DFT results

We ran GGA-PBEsol on a neutral O interstitial in MgSi2 [R-3m] (48-atom cell, Mg-rich) (remark: doubtful) and found that its defect formation energy is -4.27 eV.